Simulation summary

When Ag3SF [#146] is calculated with r2SCAN meta-GGA (remark: without LO-TO splitting), the highest zone-center phonon frequency is 291 cm-1. We ran DD-RSH-CAM on germanium carbide [#136] (fixed SiC cell) and found that its computed smallest direct gap is 3.733 eV.